Computed values

When an H atom (neighbours Zn at 1.66 Å (which has 4 O), In at 2.07 Å (5 O); nearest O at 2.56 and 2.56 Å) at an O vacancy holding one H (charge -1; as H on metal; the missing O was bonded to 3 In and 1 Zn; nearest metals In at 1.6 Å, In at 2.0 Å, Zn at 2.1 Å, In at 2.7 Å and In at 3.4 Å) in amorphous In-Ga-Zn oxide (In:Ga:Zn = 5:1:3) is calculated with LAK on r2SCAN geometries (remark: such values missed their lab check, which had only other elements; a learned potential made the glass; it may ionize in a larger cell; metals trap two of the electrons, and in HSE06 such forms are almost never as stable as charge +1), the ²H quadrupole coupling C_Q (eQV_zz/h) is 0.060 MHz and the quadrupolar asymmetry parameter ηQ is 0.13.
We ran hybrid DFT (HSE06) on Nb_Al in Al7BN8 [Cm] (ordered-alloy cell, site 4b, N coordination number 4, mean interatomic distance to these N atoms 1.90 Å) and found that its zero-phonon energy for hole capture at a centre of charge +1 is 2.82 eV, its lattice relaxation energy for hole capture by the +1 charge state is 1.23 eV, its average phonon energy for hole capture in charge state +1 is 70 meV, its lower-bound estimate of the Huang–Rhys parameter S for hole trapping in charge state +1 is 17.6, its classical barrier height Eb for nonradiative h⁺ capture at q = +1 is 0.51 eV and its luminescence band maximum for radiative capture of a hole by the defect with charge +1 is 1.58 eV.
When a Zn atom (bonded to 3 O and 1 H; to 4 O without the defect; 1.69 Å from the defect) at an O vacancy with one H 3.9 Å away (charge -1; as H on metal; the missing O was bonded to 4 Zn; the metals nearest to the vacant site are Zn at 1.6 Å, Zn at 1.8 Å, Zn at 1.9 Å, Zn at 2.1 Å and Zn at 2.9 Å) in amorphous Ga-Zn mixed oxide with a molar Ga-to-Zn ratio of 1:2 is calculated with DFT (r2SCAN) (remark: such values missed their lab check; a learned potential made the glass; it may ionize in a larger cell; metals trap two of the electrons, and in HSE06 such forms are almost never as stable as charge +1), the ⁶⁷Zn quadrupolar coupling constant C_Q is 19.7 MHz and the quadrupolar asymmetry parameter ηQ is 0.54.
When Zr substituting for one Si atom in the top layer of the Co/Si-terminated CoSi(100) surface is calculated with rev-vdW-DF2 (remark: this method missed its lab check on pure metals; the clean slab may be magnetic), the energy to replace one silicon atom with zirconium using the elemental solids as reservoirs is 0.00 eV.
We ran RPBE ΔSCF on r2SCAN+rVV10 geometries on a C atom (bonded to 3 F and C; one of 2 alike) of intact adsorbed hexafluoroacetylacetone (enol) on O/TiN(111) (1 ML in bulk-continuation N sites, 1/3 of the O present as OH) (θ = 1.08 nm⁻²) (remark: not checked against measurements; an idealized termination; a bond of the surface opens) and found that its core-level C 1s binding-energy shift (relative to C bonded to 3 F and C in gaseous Hhfac, a mean over 2 such atoms, after adding the adsorbate-free surface's work function) is -3.56 eV.
When the Zr_Al–Ti_Al complex in wurtzite AlN [P63mc] (charge +1, spin 1/2, about Cs symmetry, nucleus: Ti with 4 N at 1.94 to 2.07 Å, part of the defect and with the most spin) is calculated with DD-PBE0 on HSE06 geometries (remark: transition-metal guests' couplings missed their lab check; the orbital term is left out, and may be large), the ⁴⁷Ti anisotropic hyperfine coupling b (A∥ = a + 2b) is 14.2 MHz.
We ran HSE06 ΔSCF on r2SCAN+rVV10 geometries on a C atom (bonded to 3 H and C) of intact adsorbed EtSH on bare zinc-blende ZnS(110) (coverage 0.82 per nm²) (remark: not checked against measurements) and found that its binding-energy shift of the C 1s photoelectron peak relative to C attached to 3 H and one C in gaseous ethanethiol is -0.32 eV.
When an O atom (bonded to 3 In and 1 Zn; 3.99 Å from the defect) at interstitial H (charge +1; as a hydroxyl; nearest metals In at 2.6 Å, Zn at 2.6 Å, In at 2.6 Å, In at 2.7 Å and In at 3.2 Å) in amorphous In-Zn oxide (In:Zn = 1:1) is calculated with HSE06 on r2SCAN geometries (remark: such values missed their lab check; a learned potential made the glass), the ¹⁷O quadrupole coupling C_Q (eQV_zz/h) is 2.38 MHz.
We ran rev-vdW-DF2 on the reaction Ni(acac)2(g) → Ni(s) + 5/2 C2H4(g) + 4 CO(g) + CH4(g) (acac: acetylacetonate) (remark: this method missed its lab check, putting depositions too far uphill) and found that its ΔEel for the reaction is 5.74 eV, its reaction free energy ΔG(T = 200 °C, pi = 1 bar for each gas) is 0.29 eV, its reaction free energy ΔG(T = 300 °C, pi = 1 bar for each gas) is -0.73 eV and its reaction free energy ΔG(T = 400 °C, pi = 1 bar for each gas) is -1.74 eV.
When an O atom (bonded to 2 In and 1 Ga; 3.70 Å from the defect) at interstitial H (charge +1; as a hydroxyl; nearest metals Ga at 2.4 Å, Ga at 2.5 Å, Ga at 2.9 Å, In at 3.0 Å and Ga at 3.1 Å) in amorphous In-Ga mixed oxide with a molar In-to-Ga ratio of 1:5 is calculated with DFT (r2SCAN) (remark: not checked against measurements; a learned potential made the glass; includes a lasting rearrangement of the glass; without the cell's charged background, about 0.2 eV higher per unit of positive charge; with the core hole its sign may differ), the initial-state ΔBE(O 1s) vs. the O mean in the defect-free film is -0.19 eV and the initial-state O 1s core-level binding energy shift relative to the same atom in the defect-free structure is -0.15 eV.
When gaseous SnI2 (name: tin diiodide) is calculated with binary-encounter-Bethe (BEB) theory on G0W0 levels//ωB97X-D3(BJ) (remark: not checked against measurements), the electron energy at the ionization cross section maximum is 50 eV.
We ran HISS on the Li_Ga–Al_Ga complex in hexagonal GaN (spin-polarized, total moment 2 μB at charge state 0 and 1 μB at charge state -1) and found that its mass-weighted atomic displacement between the relaxed 0 and -1 charge states is 1.92 amu^½ Å and its largest single-atom relaxation between charge states 0 and -1 is 0.19 Å.